{"formula": "calcium nickel germanide (Ca₃Ni₄Ge₄)", "sg": "Immm", "xc": "DFT (r2SCAN)", "(ρλ)_max (worst transport axis) [×10⁻¹⁶ Ω m²]": 40.8}
{"formula": "Y-Rh-Au compound Y₅Rh₂Au₂", "sg": "Cmce", "xc": "DFT (r2SCAN)", "(ρλ)_max (worst transport axis) [×10⁻¹⁶ Ω m²]": 31.4}